Formula, Space group, System, Functional, Remark, Result
pair of neutral Al and Ba atoms in vacuum, -, "classical trajectories on the repulsive branch of the lowest potential curve found, at the stated c.m. energy", scalar-relativistic PBE0, not checked against measurements, σMT(E = 100 eV) 4.60 Å²; σMT(E = 300 eV) 2.53 Å²; σMT(E = 1000 eV) 1.24 Å²; σMT(E = 3000 eV) 0.584 Å²
saturated AlN(101̄0) with one Al–NH₂ bond per topmost Al and one N–H bond per topmost N, -, "band of the Al-N stretch of NH2 bonded to Al (mixed with the motion of the slab's own bonds; one mode per cell) at the reacting site after the step N-H* + SiMe3(NMe2) → N-SiMe3* + HNMe2, cell area 0.9 nm²", DFT-PBEsol, the product may have lower forms, d_avg of the bonds involved in the stretching mode 1.840 Å
free-standing (001) slab of polar orthorhombic (Pca21) HfO₂ with 6 cation layers, -, "polar along c, 1×2 in-plane supercell, 2 ion pairs adsorbed (OH⁻ on the positive side, H⁺ on the negative side), 2 substitutional dysprosium on hafnium sites and 1 oxygen vacancy per 52 Å² supercell, dopants in the cation plane nearest the positive polar surface", LDA on r2SCAN+rVV10 geometries, the same calculation in r2SCAN+rVV10 missed its lab check; includes a lasting rearrangement of the host; the doped film is only metastable with the dopants in the middle, segregation energy from the film's middle (negative if favorable) -0.086 eV per Dy
amorphous form of In₂O₃, -, "In atom (bonded to 6 O; 3.19 Å from the defect) at interstitial H (charge -1; as a hydroxyl; nearest metals In at 2.7 Å, In at 2.7 Å, In at 2.8 Å, In at 3.0 Å and In at 3.1 Å)", HSE06 on r2SCAN geometries, "such values missed their lab check, which had only other elements; a learned potential made the glass; it may ionize in a larger cell; metals trap two of the electrons, and in HSE06 such forms are almost never as stable as charge +1", ¹¹⁵In C_Q 199 MHz
amorphous In-Ga-Zn oxide (In:Ga:Zn = 4:1:1), -, "Zn atom (bonded to 4 O at 1.89 to 2.09 Å), defect-free, quenched sample 4", r2SCAN with semicore states, "such values missed their lab check; a learned potential made the glass; the sign means little, as η is near 1", ⁶⁷Zn quadrupolar coupling constant C_Q -23.7 MHz
Be-alloyed rock-salt MgO containing 5 Be in place of Mg per 16 formula units, -, "zero-stress geometry in P1, lowest-energy atomic arrangement found, axes chosen so that apc ≤ bpc ≤ cpc", r2SCAN+rVV10, not checked against measurements; the rock-salt cell is probably only metastable, "unit-cell dimension a 4.132 Å; b-axis lattice constant 4.135 Å; c lattice parameter 4.182 Å; V/f.u. 17.83 Å3; largest deviation of α, β or γ from 90° 2.3 °"
HfZrO₄ (hafnium zirconate), #7, "defect pair of a N-on-O substitution and a missing O atom (N_O–v_O), polar orthorhombic phase, Hf and Zr in alternate (001) planes, charge 0, spin 1/2, on the O site with 1 Hf and 2 Zr at a mean 2.11 Å and the O site with 2 Hf and 2 Zr at a mean 2.19 Å, about C1 symmetry, nucleus: Zr with 6 O at 2.10 to 2.22 Å, with the most spin", DD-PBE0 on HSE06 geometries, the isotropic part is numerically unsure by about 3 MHz; the isotropic part lacks core polarization, ⁹¹Zr Fermi contact term A_iso -139 MHz
free-standing (100) slab of polar orthorhombic (Pca21) ZrO₂ with 4 cation layers, -, "polar axis [001], no adsorbates", HSE06 on r2SCAN+rVV10 geometries, not checked against measurements, energy of the parent bulk crystal relative to the bulk monoclinic (P21/c) phase 62.7 meV per cation
monoclinic hafnium(IV) oxide, #14, "Ca-on-Hf substitution (Ca_Hf), -2 charge state, 1 × 10²⁰ defects per cm³, excluding scattering by free carriers, isotropic average", r2SCAN + T-matrix and Boltzmann transport, this method missed its lab check on dopants that give free carriers; the host's anharmonic force constants fit less well than usual, lattice thermal conductivity at 300 K with defect scattering from the mass difference only 12.3 W/(m·K)
adsorbed Al(C₂H₅)Br₂ on Al/Sc-terminated Al₃Sc(111), -, -, detailed balance with unit sticking on rev-vdW-DF2, "this method missed its lab check on binding energies; some starts fell apart, so it may be short-lived", log₁₀ of the desorption rate coefficient in s⁻¹ at 200 °C -3.8; log₁₀ of the desorption rate coefficient in s⁻¹ at 300 °C -0.2; log₁₀ of the desorption rate coefficient in s⁻¹ at 400 °C 2.4
a-GaZnO (Ga:Zn = 5:1), -, "Zn atom (neighbours O at 1.92, 1.97, 2.03, 2.10 and 2.37 Å; nearest metal Zn at 3.00 Å; 4.25 Å from the defect) at an O vacancy holding two H (charge +1; as unbonded H and H on metal; the missing O was bonded to 3 Ga; nearest metals Ga at 1.7 Å, Ga at 2.1 Å, Ga at 2.5 Å, Ga at 3.0 Å and Ga at 3.4 Å)", HSE06 on r2SCAN geometries, a learned potential made the glass; this form is never the stable one in HSE06, s contribution to the local spin moment in the PAW sphere 0.001 electrons; p spin population ρp inside the atom's PAW sphere 0.001 electrons; d-orbital spin population in the atom's PAW sphere 0.001 electrons
Cu2Mo3Se4, P-1, "r2SCAN structure, axes a < b < c", DFT-PBEsol, -, ρ0λ from the directionally averaged conductivity in the constant-mean-free-path approximation 71.8 ×10⁻¹⁶ Ω m²
the aqueous cleavage of the Si-O bond of Si(OH)2F-OSiH3 (a cluster model of SiO2) by water, -, "3 further explicit waters, in pure water, associative path", B3LYP-D4/C-PCM, this method missed its lab check, free energy difference at 25 °C between the two points that fix the ωB97M-V barrier (upper minus lower) 59.2 kJ mol⁻¹
P substituting for Cu at the (211) twin boundary in θ-CuAl2, -, boundary loaded with 1.36 solute atoms per nm², PBEsol + Landauer transport, the same calculation in r2SCAN missed its lab check on pure metals' clean boundaries; may include another fault beside the boundary; may not be converged, "segregation-induced change in GB specific resistance 0.056 fΩ m²; area-specific resistance 0.922 fΩ m²; ⟨R⟩, average electron reflection probability 47.7 %; Landauer conductance per unit cross-sectional area 0.5168 ×10¹⁵ S/m²"
bare Ru(0001), -, "reaction Hf(MeCp)2Me(OMe) → C14H19HfO* + H* (by C-H scission; Hf(MeCp)2Me(OMe) = methoxo(methyl)bis(methylcyclopentadienyl)hafnium) at a full inhibitor layer of acetylacetone (enol) (bound by Hacac → C5H7O2* + ½ H2; 2.5 per nm²), 1.57 nm² cell", r2SCAN+rVV10, -, r‡(C–H) for the reacting atoms 1.67 Å; r‡(H–Ru) for the reacting atoms 1.69 Å; r‡(C–Ru) for the reacting atoms 2.36 Å
Si (elemental silicon), #227, "ordered substitutional alloy with C occupying 1/8 of the Si sites, P4̄3m Si₇C simulation cell, zero net charge", DFT-PBEsol, -, mean a-axis lattice parameter in terms of the host cell 5.162 Å
Al(CH₃)Br dissociation into AlBr and CH₃ on the Al-terminated (110) surface of γ-TiAl, -, -, r2SCAN+rVV10//rev-vdW-DF2, this method puts whole depositions too far uphill; the slab's lower magnetic state isn't used, "reaction energy relative to isolated adsorbed species, without coadsorbate interactions 0.42 eV"
single Re adatom on a free-standing pristine 1H-WSe₂ monolayer, -, -, RPBE on r2SCAN+rVV10 geometries, the same calculation in r2SCAN+rVV10 missed its lab check; a second code binds it more weakly; a lower state that displaces an atom of the sheet isn't counted, "binding strength at the deepest site, measured from the isolated atom (positive if bound) 0.76 eV"
gaseous SbI3, -, name: antimony triiodide, binary-encounter-Bethe (BEB) theory on Hartree-Fock orbitals with an ωB97M-V threshold, not checked against measurements, electron-impact TICS at 10 eV 0.265 Å²; electron-impact TICS at 12 eV 2.27 Å²; electron-impact TICS at 15 eV 6.33 Å²; electron-impact TICS at 20 eV 11.5 Å²; electron-impact TICS at 30 eV 17.1 Å²; electron-impact TICS at 50 eV 19.9 Å²
*HCOOH → *HCOO + *H on Mo(110) predosed with fluorine to 10.7 atoms nm⁻², -, surface cell area 1.12 nm², r2SCAN+rVV10//rev-vdW-DF2, "the same calculation in rev-vdW-DF2 missed its lab check on clean surfaces' barriers; the layer rearranges into a higher form than its reference, and a lower one may exist; the layer has a lower arrangement that the search missed; the barrier may be too high, as the path starts above the reactants' lowest state", "forward activation barrier from the adsorbed reactant 0.94 eV; Ea of the reverse step, with the products adsorbed apart as the reference 2.05 eV"
HF-assisted hydrolysis of the Si–Si bond in the silicon cluster model Si(SiH₃)(OH)₂-SiH₃ in aqueous solution, -, "3 additional explicit H₂O, etchant at 1 mol L⁻¹, alternative pathway (associative) rather than the lowest found", r2SCAN-D4/SMD//B3LYP-D4, this method missed its lab check, Gibbs free energy of activation ΔG‡ at 25 °C for the greatest climb from the reactants or any previously reached minimum 95.3 kJ mol⁻¹
gas-phase reaction GaCl2(NHtBu) → GaCl2 + NHtBu, -, -, r2SCAN-D4//PBE0-D3(BJ), not checked against measurements, bond-breaking enthalpy at 298 K 312.5 kJ mol⁻¹
wurtzite gallium mononitride, #186, "Ni-on-Ga substitution (Ni_Ga), charge 0, spin 3/2, about C3v symmetry, nucleus: Ni with 4 N at 1.94 to 1.95 Å, part of the defect and with the most spin", DFT-HSE06, not checked against measurements, ⁶¹Ni quadrupole coupling constant -0.54 MHz
dissociation Al(C₂H₅)₂(acac)* → Al(C₂H₅)₂* + acac* on the Al/Ni-terminated NiAl(110) surface, -, acac: acetylacetonate, rev-vdW-DF2, DFT didn't follow the whole path, "TS Al···O distance (bond cleavage) 2.85 Å; ν‡ (magnitude of the imaginary frequency, fixed slab) 47 cm-1; net charge on the adsorbate at the saddle point (Bader partitioning) -1.10 e; E_ZPE(TS) − E_ZPE(IS) -0.04 eV"
amorphous Ta2O5 with 4.7 OH per nm², -, "bis(ethylcyclopentadienyl)ruthenium adsorbed on a full inhibitor layer of acetic acid (bound by AcOH + OH* → C2H3O2* + H2O; 3.9 per nm²), 1.27 nm² cell, gas at 10 Pa", transition-state theory on HSE06-D3(BJ)//r2SCAN+rVV10, not checked against measurements; one patch of a glass that a learned potential made; the slab has a lower form; with estimated vibrations, "log10 θeq of the intact molecule at 250 °C, neglecting reactions -6.4"
amorphous SiO₂ surface model (OH coverage = 4.1 nm⁻²), -, "band of the bend of OH bonded to Si (mixed with the Si-O stretch of OH bonded to Si; motion of the slab's own bonds; one mode per cell) at the reacting site after the step O-H* + Si2Cl6 → O-Si(SiCl3)Cl2* + HCl (SiCl3 = trichlorosilyl), cell area 1.5 nm²", r2SCAN+rVV10, "one small patch, and a learned potential made the glass; the product may have lower forms", weight of the assigned motion in the band 42 %
amorphous form of InGaZnO₄, -, "96 O atoms, melt-quench model no. 4, without defects", DFT-r2SCAN, not checked against measurements; a learned potential made the glass, "mean O 1s core-level binding-energy shift in the initial-state approximation for the 3 sites coordinated by 2 In and 1 Zn, referenced to the mean of all O sites -0.48 eV; mean O 1s core-level binding-energy shift in the initial-state approximation for the 6 sites coordinated by 2 In and 2 Zn, referenced to the mean of all O sites 0.25 eV; mean initial-state O 1s BE shift of the 6 atoms with 3 In nearest neighbors (vs. the overall O mean) -0.56 eV; mean O 1s core-level binding-energy shift in the initial-state approximation for the 5 sites coordinated by 3 In and 1 Ga, referenced to the mean of all O sites -0.02 eV; mean O 1s core-level binding-energy shift in the initial-state approximation for the 6 sites coordinated by 1 In and 2 Ga, referenced to the mean of all O sites -0.03 eV; average O 1s binding energy of the 6 atoms bound to 1 In, 2 Ga and 1 Zn relative to that of all O atoms (initial-state approximation) 0.09 eV"
gaseous SnH2Et2, -, -, PBE0-D3(BJ), -, d_Sn-H (central atom-ligand bond) 1.719 Å; d_Sn-C (central atom-ligand bond) 2.156 Å; intrinsic atomic orbital charge on the central Sn 0.82 e; QTAIM charge on the central Sn 1.46 e
a-WO₃ with 4.1 OH/nm² (W native oxide model), -, "reaction Ru(dmpd)2 → C14H21Ru* + H* (by C-H scission; Ru(dmpd)2 = bis(2,4-dimethylpentadienyl)ruthenium), 1.46 nm² supercell", HSE06-D3(BJ)//r2SCAN+rVV10, not checked against measurements; its electronic state is in doubt; one patch of a glass that a learned potential made, "reaction energy from the separated reactants to the adsorbed products, with the surface annealed 0.42 eV"
an O vacancy with added N near the interface of amorphous Al2O3 on amorphous InGaZn4O7, -, 0.2 Å into the amorphous Al2O3 from interface 1, HISS, one site in one model; shallow levels aren't counted; includes a wider rearrangement of the stack; a charge that is stable in HSE06 wasn't tried in r2SCAN, energetically favored charge state with the Fermi level at the top of the valence band of amorphous InGaZn₄O₇ 3 e; q at EF = E_CBM of amorphous InGaZn₄O₇ -1 e
HfF₄ (100), -, "reaction Hf* + 4 F* + 3 Si(CH3)3(OCH3)(g) → Hf vacancy + HfF(OCH3)3(g) + 3 SiF(CH3)3(g) at a top Hf atom (originally bonded to 6 F), 1.52 nm² surface cell", ωB97M-V//r2SCAN+rVV10, r2SCAN+rVV10 missed its lab check on which materials etch, overall ΔE per removed atom 3.37 eV
an isolated pair of neutral S and As atoms, -, "lowest electronic state found, classical scattering by the repulsive part of the potential, S striking As at rest, by laboratory energy", scalar-relativistic r2SCAN, not checked against measurements, nuclear stopping cross-section εn at an incident energy of 143 eV 212 eV Å²; nuclear stopping cross-section εn at an incident energy of 428 eV 367 eV Å²; nuclear stopping cross-section εn at an incident energy of 1428 eV 617 eV Å²; nuclear stopping cross-section εn at an incident energy of 4284 eV 876 eV Å²